| Crystal | Space group | Case | Functional | Remark | Result |
|---|---|---|---|---|---|
| wurtzite GaN co-doped with Ca (16.7% of cation sites) and Hf (16.7% of cation sites) | - | (0001) film at +2% biaxial strain, one quasi-random Ga32Ca8Hf8N48 cell | r2SCAN+rVV10 | this method missed its lab check | ε∞ (E ⊥ c) 5.89; ion-clamped dielectric constant parallel to c 5.96 |
| atomic Cl adsorbed on Al/Co-terminated CoAl(110) | - | - | detailed balance with unit sticking on r2SCAN+rVV10//rev-vdW-DF2 | the same calculation in rev-vdW-DF2 missed its lab check on binding energies; the slab's lower magnetic state isn't used | log10 of the desorption rate constant in s⁻¹ at 200 °C -27.6; log10 of the desorption rate constant in s⁻¹ at 300 °C -20.3; log10 of the desorption rate constant in s⁻¹ at 400 °C -15.1 |
| bare wurtzite ZnO(10-10) | - | ordered monolayer of the thiol C10H5F17S (R-SH → RS* + H*, R = 1H,1H,2H,2H-perfluorodecyl, H* on a surface anion), 1.99 molecules per nm², 1 per cell | rev-vdW-DF2 | this kind of calculation missed its lab check; such tilts were far too large | tail tilt angle θ from the surface normal 62 deg |
| corundum (aluminium oxide) | - | v_O–N_O pair, charge +1, atom: O with 4 Al at 1.88 to 2.05 Å, 2.5 Å from the defect | HSE06 ΔSCF on r2SCAN geometries | such values missed their lab check | binding-energy shift of the O 1s photoemission peak from its position in the defect-free material 0.62 eV |
| gas-phase dissociative ionization e⁻ + Rh(C4H6) → Rh⁺ + 1,3-C4H6 + 2 e⁻ | - | ligand: butadiene | B2GP-PLYP-D3(BJ)//ωB97X-D3(BJ) | not checked against measurements; an atom's spin-orbit lowering may be too small | thermodynamic energy threshold E_thr at 0 K 9.57 eV |
| diamond cubic Si | Fd-3m | vacancy of Si next to interstitial Li, net spin 3 μB at charge 0 and 2 μB at charge -1 | DD-r2SCAN | the spin is unsure; the carrier changes its orbital on the way; such barriers missed their lab check, and real ones can be far lower | Marcus barrier for electron capture in charge state 0 0.13 eV; activation barrier for capture of a hole at charge -1, Marcus model 0.41 eV |
| hydroxylated α-cristobalite SiO2(101) with 4.9 single silanols per nm² | - | reaction O-GaMe2* → O-Ga(CH2)* + CH4 (hydrogen transfer between ligands; following O-H* + GaMe3 → O-GaMe2* + CH4; the grafted Ga is bonded to one O and one OH of the surface), 1.63 nm² cell | transition-state theory on r2SCAN+rVV10 | not checked against measurements; a lower path may exist | base-10 logarithm of the barrier-crossing rate constant in s⁻¹ at 100 °C -34.7; base-10 logarithm of the barrier-crossing rate constant in s⁻¹ at 200 °C -24.5; base-10 logarithm of the barrier-crossing rate constant in s⁻¹ at 300 °C -17.9; base-10 logarithm of the barrier-crossing rate constant in s⁻¹ at 400 °C -13.2 |
| the aqueous oxidation of the Ge-H bond of GeH2(GeH3)-H (a cluster model of germanium) by HO2⁻ | - | 3 further explicit waters, etchant at 1 mol/L, one-step oxidation | PBE0-D3(BJ)/SMD//B3LYP-D4 | this method missed its lab check | Gibbs energy change ΔG for forming the prereaction complex from the separated reactants at 25 °C 19.5 kJ/mol; ΔG‡ relative to separated reactants (Ge-O and H-O forming, Ge-H and O-O breaking, 25 °C) 113.8 kJ/mol; product-complex free energy at 25 °C, referenced to the free reactants -335.3 kJ/mol |
| amorphous mixed oxide of indium, gallium and zinc in the atomic proportions 5:1:3 | - | In atom (bonded to 6 O; to 5 O without the defect; 3.40 Å from the defect) at interstitial H (charge -1; as H on metal; nearest metals In at 1.8 Å, Ga at 2.0 Å, Ga at 2.6 Å, Zn at 2.8 Å and In at 3.4 Å) | LAK on r2SCAN geometries | such values missed their lab check, which had only other elements; a learned potential made the glass; usually not the lowest form at this charge | ¹¹⁵In quadrupolar coupling constant C_Q 246 MHz |
| ruthenium metal (Ru) | P63/mmc, #194 | P_i, most stable site, P next to 6 Ru | r2SCAN meta-GGA | rough, from a coarse k-mesh | relaxation volume 18.5 Å³ |
| YCu2Ge2 | I4/mmm, #139 | r2SCAN structure | r2SCAN + Boltzmann transport with a constant relaxation time | this method missed its lab check on Hall coefficients for a constant mean free path | ordinary R_H at 295 K (H ∥ a, low-field limit, negative if electron-like) 1.08 ×10⁻¹⁰ m³/C; low-field ordinary Hall coeff. (295 K, B ∥ c, n-type negative) 0.076 ×10⁻¹⁰ m³/C; ordinary Hall coefficient R_0 in the weak-field limit at 295 K, averaged over directions (negative for electron-like carriers) 0.746 ×10⁻¹⁰ m³/C |
| the gas-phase dissociative electron attachment e⁻ + V(vinyl)Cl3 → V(vinyl)Cl2⁻ (rearranged) + Cl | - | - | B2GP-PLYP-D3(BJ)//ωB97X-D3(BJ) | not checked against measurements | thermodynamic energy threshold E_thr at 0 K 1.26 eV |